When Sc$_{6}$Ir$_{3}$RuTl$_{2}$ (space group I4mm) is calculated with PBEsol, the DOS near E$_{F}$ (about ±0.4 eV) is 0.424 states/eV per atom, the maximum zone-centre vibrational frequency of the computational cell is 318.8 cm-1 and the ΔE$_{mix}$ vs. P4/mmm Sc$_{3}$Ru$_{2}$Tl and P4/mmm Sc$_{3}$Ir$_{2}$Tl is -10.97 meV per atom. When Bf-titanium monoboride is calculated with HSE06, the DOS near E$_{F}$ (about ±0.4 eV) is 0.365 states/eV per atom. We ran r²SCAN on Ti$_{4}$Co$_{2}$Al$_{5}$Ga (space group I4/mmm) and found that its DOS near E$_{F}$ (about ±0.4 eV) is 0.615 states/eV per atom, its DOS spin polarization near E$_{F}$ is -7.41 %, its maximum zone-centre vibrational frequency of the computational cell is 369.4 cm-1, its largest local spin magnetic moment μ$_{spin}$ is 0.681 μ_B and its ΔE$_{mix}$ vs. P4/mmm Ti$_{2}$CoAl$_{3}$ and P4/mmm Ti$_{2}$CoGa$_{3}$ is -31.67 meV per atom. When Pt2Mg3In (space group Pn-3m) is calculated with MS-PBEl (remark: doubtful), the DOS near E$_{F}$ (about ±0.4 eV) is 0.385 states/eV per atom and the ΔE$_{mix}$ vs. Fm-3m PtIn$_{2}$ and Fm-3m PtMg$_{2}$ is -26.83 meV per atom. When unstrained Mn3GaN (cubic, Pm-3m) is measured, the ordered moment is 2.34 μB (for Mn, 4.2 K). We ran HSE06 on manganese gallium nitride (space group P-4m2) (on the lattice of Mn3AgN) and found that its DOS near E$_{F}$ (about ±0.4 eV) is 0.321 states/eV per atom and its largest local spin magnetic moment μ$_{spin}$ is 3.945 μ_B. We ran PBEsol on Cd3HgSb4As4 (space group R3m) and found that its DOS near E$_{F}$ (about ±0.4 eV) is 0.385 states/eV per atom, its maximum zone-centre vibrational frequency of the computational cell is 170.2 cm-1 and its ΔE$_{mix}$ vs. R3m HgSbAs and R3m CdSbAs is 2.231 meV per atom. When Fe$_{4}$CoGa (space group P4/mmm) is calculated with PBEsol, the DOS near E$_{F}$ (about ±0.4 eV) is 0.978 states/eV per atom, the DOS spin polarization near E$_{F}$ is -19.79 % and the largest local spin magnetic moment μ$_{spin}$ is 2.594 μ_B. When unstrained MnN (θ, tetragonally distorted rocksalt, I4/mmm) is measured, the ordered moment is 3.3 μB (for Mn, 298 K, neutron powder diffraction). We ran LDA on theta-manganese mononitride ((001) in-plane biaxial strain of +0.8%) and found that its DOS near E$_{F}$ (about ±0.4 eV) is 0.583 states/eV per atom and its largest local spin magnetic moment μ$_{spin}$ is 2.980 μ_B. We ran LDA on BaAgSO (space group Pmmm) and found that its DOS near E$_{F}$ (about ±0.4 eV) is 0.399 states/eV per atom and its maximum zone-centre vibrational frequency of the computational cell is 430.0 cm-1. When Y$_{2}$ScRh$_{3}$Ni$_{3}$In$_{3}$ (space group Imm2) is calculated with r²SCAN, the DOS near E$_{F}$ (about ±0.4 eV) is 0.635 states/eV per atom. When CsAg$_{2}$Bi (space group Pmmn) (keeping the CsNa$_{2}$Bi lattice) is calculated with HSE06, the DOS near E$_{F}$ (about ±0.4 eV) is 0.118 states/eV per atom and the maximum zone-centre vibrational frequency of the computational cell is 120.6 cm-1. We ran optPBE-vdW on ScAgAl (space group Amm2) and found that its DOS near E$_{F}$ (about ±0.4 eV) is 0.716 states/eV per atom.